Calculated properties

| crystal | symmetry | system | method | n_film(365 nm) | extinction coefficient k of the film at 365 nm |
|---|---|---|---|---|---|
| PaPb3 | Pm-3m, No. 221 | gap: HSE06, wavelength: 365, period: 100, width: 30, height: 150 | PBEsol, with independent particles | 2.23 | 3.51 |
| MnAl2Si | P4_2/mnm, No. 136 | gap: own, wavelength: 365, period: 100, width: 30, height: 150 | r2SCAN, with independent particles | 3.95 | 2.27 |